Computed values

formula & case & theory & remark & N_broken (slab bonds, final) \\
\hline
pristine (100) facet of TiN & one impact of a neutral 25 eV Kr atom, incident along the normal, aimed at a point 0.1 Å from the highest Ti atom, on a line that passes 0.10 Å from Ti 0.2 Å below the top and 0.10 Å from N 2.2 Å below the top, slab at 0 K & r2SCAN molecular dynamics & not checked against measurements; one trajectory, not a mean & 0.00 \\